First-principles data

| Compound | Symmetry | Case | Functional | Remark | Result |
|---|---|---|---|---|---|
| FeInAlF₆ | C2, No. 5 | - | r2SCAN+U | without LO-TO splitting | highest zone-center phonon 572 cm-1 |
| tetragonal thulium pyrogermanate | - | - | r2SCAN | - | rms displacement along one axis at 298 K (Tm) 0.063 Å; rms displacement along one axis at 298 K (Ge) 0.063 Å; rms displacement along one axis at 298 K (O) 0.087 Å |
| CaGa₂Se₂S₂ | Cccm, No. 66 | T = 300 K | r2SCAN | - | frequency below which heat is carried (50%) 55 cm-1; frequency below which heat is carried (90%) 247 cm-1 |
| BaSr₂Te₃ | P3̄m1, No. 164 | p-type carriers | r2SCAN with spin–orbit coupling | - | Seebeck coefficient at 900 K (doping 1e+18 per cm³) 616 μV/K; Seebeck coefficient at 900 K (doping 1e+19 per cm³) 418 μV/K; Seebeck coefficient at 900 K (doping 1e+20 per cm³) 227 μV/K; Seebeck coefficient at 900 K (doping 1e+21 per cm³) 80 μV/K |
| Ag₂SiTe₂Se | Cmc2₁, No. 36 | p-type carriers | r2SCAN with spin–orbit coupling | The undoped crystal's own electrons and holes change the coefficient by 10 μV/K or more up to 10¹⁸ per cm³ at 600 K and up to 10¹⁹ at 900 K, and the second set's often at heavier doping and lower temperature too. Those values hang on the gap, and on giving electrons and holes the same relaxation time. r2SCAN usually makes a gap too narrow. HSE06 gives these bands a gap of 1.03 eV | highest power factor over relaxation time (300 K) 5.6 ×10¹⁰ W/(m K² s); highest power factor over relaxation time (600 K) 17 ×10¹⁰ W/(m K² s); highest power factor over relaxation time (900 K) 28 ×10¹⁰ W/(m K² s) |
| Dy3GaO6 | Cmc21 | - | r2SCAN | - | mean phonon frequency (Dy) 144 cm-1; mean phonon frequency (Ga) 253 cm-1; mean phonon frequency (O) 432 cm-1 |
| CuBe₂GaSe₄ | I4̄2m, No. 121 | - | r2SCAN | - | highest phonon frequency 537 cm-1; highest longitudinal phonon frequency at gamma 537 cm-1; mean phonon frequency 233 cm-1; Debye temperature of the mean phonon frequency 447 K; widest phonon gap 103 cm-1; zero point energy 43.4 meV/atom |
| ErFe₂B₂ | I4/mmm, No. 139 | - | r2SCAN | - | percent change of axes for 1 percent of volume (a) 0.20; percent change of axes for 1 percent of volume (c) 0.59 |
| La2MgPdO6 | P21/c | holes | HSE06 with spin–orbit coupling | - | Seebeck coefficient at 900 K (doping 1e+18 per cm³) 825 μV/K; Seebeck coefficient at 900 K (doping 1e+19 per cm³) 627 μV/K; Seebeck coefficient at 900 K (doping 1e+20 per cm³) 429 μV/K; Seebeck coefficient at 900 K (doping 1e+21 per cm³) 232 μV/K |
| Y₂PdO₄ | Pbca, No. 61 | T = 300 K | r2SCAN | - | median speed (heat carriers along the best direction) 2.4 km/s; median lifetime (heat carriers along the best direction) 6.9 ps |
| Tl2Au2P2Se6 | C2/m | electrons | r2SCAN with spin–orbit coupling | The undoped crystal's own electrons and holes change the coefficient by 10 μV/K or more up to 10¹⁸ per cm³ at 900 K, and the second set's often at heavier doping and lower temperature too. Those values hang on the gap, and on giving electrons and holes the same relaxation time. r2SCAN usually makes a gap too narrow. HSE06 gives these bands a gap of 1.55 eV | highest power factor over relaxation time (300 K) 8.2 ×10¹⁰ W/(m K² s); highest power factor over relaxation time (600 K) 23 ×10¹⁰ W/(m K² s); highest power factor over relaxation time (900 K) 38 ×10¹⁰ W/(m K² s) |
| Cu₂F₅ | C2/c, No. 15 | - | r2SCAN and HSE06 | - | static dielectric constant 12.3 |